Calculated properties

Compound; Space group; Functional; Result
BiHgO2Br; P21/m; r2SCAN+D4; "density 8.33 g/cm3; decomposition energy (negative if stable) 16 meV/atom"
CaEr2Hg6; R-3m; r2SCAN; "density 12.29 g/cm3; decomposition energy (negative if stable) 19 meV/atom; total density of states (TDOS) at EF 0.44 per eV per atom"